Calculated properties

Sr3Ca3SnS8 [R-3m, #166] (uniaxial strain ε = +1.5% along [11-20]) was studied in PET-OMAD-S (machine-learned potential), where its average volume per atom equals 25.7 Å3/atom.
TaAsS [P2_1/c, #14] was studied in SevenNet-0 (machine-learned potential) (remark: doubtful: it relaxed to a cell whose proportions differ from the given one's by over 8%; without LO-TO splitting), where its highest-frequency Γ mode without LO–TO splitting equals 312 1/cm.
Within DFT (PBEsol), PtPd2 [P-3m1, #164] is found to have an average volume per atom of 14.7 Å3/atom.
Within r2SCAN+D4, Bi4SeTe5 [C2/m, #12] is found to have a formation energy of -0.30 eV atom⁻¹.
Within r2SCAN meta-GGA, Li6S2Se [I4/mmm, #139] (-1.5% (001) biaxial strain) is found to have an average volume per atom of 15.8 Å3/atom.
L12 TiAl3 [Pm-3m, #221] (uniaxial strain ε = -0.5% along [110]) was studied in DFT (PBEsol), where its calculated band gap equals 0.00 eV. Experiment gives unstrained TiAl3 (phase not stated) a band gap of 0 eV (metallic, no gap).
Within r2SCAN meta-GGA, HgHfCl6 [R-3, #148] (uniaxial strain ε = +3% along [0001]) (remark: without LO-TO splitting) is found to have a highest-frequency Γ mode without LO–TO splitting of 337 1/cm.
Within r2SCAN meta-GGA, BaBiSbO6 [P312, #149] (with the lattice vectors of BaBiAsO6) is found to have a frequency of the lowest Γ-point optical mode (negative values denote imaginary frequencies) of 102.7 1/cm, a mean electronic dielectric constant ε_∞ of 3.548, a static refractive index n(0) averaged over directions of 1.884 and a birefringence (n_e − n_o) of -0.165.